First-principles data

* amorphous indium-zinc oxide (2:1 In:Zn), In atom (bonded to 4 O; 3.48 Å from the defect) at an O vacancy holding two H (charge +2; as one H on metal and a hydroxyl; the missing O was bonded to 4 In; nearest metals In at 1.9 Å, In at 2.4 Å, In at 2.5 Å, In at 2.9 Å and Zn at 3.5 Å): r²SCAN (remark: such values missed their lab check, which had only other elements; a learned potential made the glass) QCC C_Q for In-115 364 MHz, η (EFG) 0.12
* amorphous In-Zn oxide (In:Zn = 5:1), In atom (bonded to 6 O; 2.97 Å from the defect) at an O vacancy holding two H (charge +2; as one H on metal and a hydroxyl; the missing O was bonded to 3 In; nearest metals In at 1.9 Å, In at 2.2 Å, In at 2.7 Å, In at 3.1 Å and In at 3.3 Å): r²SCAN (remark: such values missed their lab check, which had only other elements; a learned potential made the glass) QCC C_Q for In-115 -366 MHz, η (EFG) 0.43
* amorphous-phase In$_{2}$O$_{3}$, In atom (bonded to 5 O; 2.52 Å from the defect) at an O vacancy with one H 2.6 Å away (charge -1; as H on metal; the missing O was bonded to 4 In; the metals nearest to the vacant site are In at 1.8 Å, In at 2.1 Å, In at 2.3 Å, In at 3.0 Å and In at 3.9 Å): r²SCAN (remark: such values missed their lab check, which had only other elements; a learned potential made the glass; it may ionize in a larger cell; metals trap two of the electrons, and in HSE06 such forms are almost never as stable as charge +1) QCC C_Q for In-115 -187 MHz, η (EFG) 0.49
* amorphous indium-gallium oxide (2:1 In:Ga), In atom (neighbours O at 2.10, 2.11, 2.17, 2.27 and 2.35 Å; H at 1.89 Å; nearest metal Ga at 3.16 Å; 1.89 Å from the defect) at an O vacancy holding one H (charge +1; as H on metal; the missing O was bonded to 3 In and 1 Ga; nearest metals In at 2.2 Å, In at 2.2 Å, In at 2.2 Å, Ga at 2.3 Å and Ga at 4.0 Å): r²SCAN (remark: such values missed their lab check, which had only other elements; a learned potential made the glass; the sign means little, as η is near 1) QCC C_Q for In-115 -175 MHz, η (EFG) 0.90